Simulation summary

orthorhombic CuRhVS₄ [Imma] / DFT (r2SCAN) / electric field gradient V_zz at Cu: -0.61 ×10²¹ V/m² / EFG asymmetry parameter η at the Cu site: 0.80 / Cu quadrupolar coupling constant C_Q (absolute value): 3.26 MHz / maximum copper nuclear quadrupole resonance (NQR) frequency: 1.80 MHz / electric field gradient V_zz at Rh: -2.98 ×10²¹ V/m² / EFG asymmetry parameter η at the Rh site: 0.27
CaCuGa [C2/m] / DFT (r2SCAN) / electric field gradient V_zz at Ca: 0.94 ×10²¹ V/m² / EFG asymmetry parameter η at the Ca site: 0.36 / Ca quadrupolar coupling constant C_Q (absolute value): 0.924 MHz / maximum calcium nuclear quadrupole resonance (NQR) frequency: 0.196 MHz / electric field gradient V_zz at Cu: 2.59 ×10²¹ V/m² / EFG asymmetry parameter η at the Cu site: 0.80
Sr2Mg2Ni15 [R-3m] / DFT (r2SCAN) / electric field gradient V_zz at Sr: 6.64 ×10²¹ V/m² / EFG asymmetry parameter η at the Sr site: 0.00 / Sr quadrupolar coupling constant C_Q (absolute value): 49.0 MHz / maximum strontium nuclear quadrupole resonance (NQR) frequency: 8.16 MHz / electric field gradient V_zz at Mg: 2.27 ×10²¹ V/m² / EFG asymmetry parameter η at the Mg site: 0.00
tetragonal Mg₃CuAg₂ [P4/mmm] / DFT (r2SCAN) / electric field gradient V_zz at Cu: 0.16 ×10²¹ V/m² / EFG asymmetry parameter η at the Cu site: 0.00 / Cu quadrupolar coupling constant C_Q (absolute value): 0.874 MHz / maximum copper nuclear quadrupole resonance (NQR) frequency: 0.437 MHz
triclinic Ba(OH)I·4H₂O [P-1] / r²SCAN+rVV10 / electric field gradient V_zz at Ba: 8.75 ×10²¹ V/m² / EFG asymmetry parameter η at the Ba site: 0.29 / Ba quadrupolar coupling constant C_Q (absolute value): 49.9 MHz / maximum barium nuclear quadrupole resonance (NQR) frequency: 25.3 MHz / electric field gradient V_zz at I: 4.88 ×10²¹ V/m² / EFG asymmetry parameter η at the I site: 0.72
orthorhombic MnBr₂Cl [Pnna] / r²SCAN+U+rVV10 / electric field gradient V_zz at Mn: 1.69 ×10²¹ V/m² / EFG asymmetry parameter η at the Mn site: 0.15 / Mn quadrupolar coupling constant C_Q (absolute value): 13.5 MHz / maximum manganese nuclear quadrupole resonance (NQR) frequency: 4.02 MHz / electric field gradient V_zz at Br: -30.7 ×10²¹ V/m² / EFG asymmetry parameter η at the Br site: 0.75
tetragonal SrCu₂Al₂ [P4/nmm] / DFT (r2SCAN) / electric field gradient V_zz at Sr: 0.98 ×10²¹ V/m² / EFG asymmetry parameter η at the Sr site: 0.00 / Sr quadrupolar coupling constant C_Q (absolute value): 7.20 MHz / maximum strontium nuclear quadrupole resonance (NQR) frequency: 1.20 MHz
tetragonal C₈H₂₄O₄P₂S [P4₂/nmc] / r²SCAN+rVV10 / electric field gradient V_zz at P: 0.37 ×10²¹ V/m² / EFG asymmetry parameter η at the P site: 0.48 / electric field gradient V_zz at O: 13.5 ×10²¹ V/m² / EFG asymmetry parameter η at the O site: 0.01 / O quadrupolar coupling constant C_Q (absolute value): 8.37 MHz / maximum oxygen nuclear quadrupole resonance (NQR) frequency: 2.51 MHz